Compound & Symmetry & System & Theory & Average volume per atom [Å³ per atom] \\
\hline
Na2KSb & No. 225 & - & PET-OMat-S (machine-learned potential) & 29.8 \\
InGaAlAs3 & Cm & - & PBEsol & 24.4 \\
ZrAuAgLi2S4 & No. 23 & - & r2SCAN & 22.1 \\
CdRh5 & No. 123 & +1.2% [110] uniaxial strain & PBEsol & 14.3 \\